Calculated properties

monoclinic In5 Sn4 Sr2 (C2/m) was studied in r2SCAN, where its Drude plasma frequency equals 3.91 eV, its root-mean-square Fermi velocity equals 6.76 ×10⁵ m/s, its ρ0 × λ equals 23.1 ×10⁻¹⁶ Ω m², its lowest Drude plasma frequency equals 3.12 eV, its maximum Drude plasma frequency equals 4.70 eV and its figure of merit ρλ along the optimal transport axis equals 17.7 ×10⁻¹⁶ Ω m².
Li4Pd2TlGe (P-4m2) was studied in r2SCAN, where its Drude plasma frequency equals 5.95 eV, its root-mean-square Fermi velocity equals 7.67 ×10⁵ m/s, its ρ0 × λ equals 11.0 ×10⁻¹⁶ Ω m², its lowest Drude plasma frequency equals 5.46 eV, its maximum Drude plasma frequency equals 6.18 eV and its figure of merit ρλ along the optimal transport axis equals 10.1 ×10⁻¹⁶ Ω m².